Simulation summary

r2SCAN+rVV10 predicts that interstitial Ag (Ag$_{i}$) in ordered Hg$_{0.5}$Cd$_{0.5}$Se$_{0.5}$S$_{0.5}$ in R3m (remark: may include the filling of a band) has a binding energy of one added Ag atom of -1.26 eV.
HSE06 hybrid DFT predicts that SmPS$_{4}$ in I4$_{1}$/acd (remark: 4f levels left out) has a calculated band gap of 3.26 eV.
r2SCAN meta-GGA predicts that Os$_{5}$B$_{6}$ in P6$_{3}$/mmc has a magnetic moment of 0.00 μB per atom.
RPBE gives a (01$\bar{1}$2) slab of Ti$_{2}$TaC$_{3}$ in P$\bar{3}$m1 (remark: on (01−12), next to C and Ti) a barrier to splitting gaseous H2 in RPBE of 0.75 eV, a transition-state energy for splitting H2 in RPBE of 0.75 eV and an energy of H2's fragments side by side in RPBE of 0.68 eV.
the study of doping limits (r2SCAN, against HSE06's band edges) gives 2H-aluminium nitride a n-type doping limit below the conduction-band bottom of -0.21 eV, a p-type doping limit above the valence-band top of 0.23 eV and a higher doping limit of 0.23 eV.
r2SCAN+rVV10 predicts that Bi23MoAs8Te23Se in P1 (remark: the magnetic order is undecided) has a largest atomic moment of 2.05 μB, a magnetisation of 0.02 T and a lead of parallel spins over the best other order of -1 meV per magnetic atom.
r2SCAN+rVV10 predicts that a (102) slab of NdAgCl$_{4}$ in P4/nbm (remark: perhaps lowered by a distortion) has a surface energy of 0.40 J/m².
r2SCAN+rVV10 predicts that TlReTcO$_{8}$ in P$\bar{1}$ has a formation energy of -1.45 eV per atom.